Computed values

1. MgCd2Te3 (space group Cc): DD-r²SCANH with spin-orbit coupling calculated energy gap 2.31 eV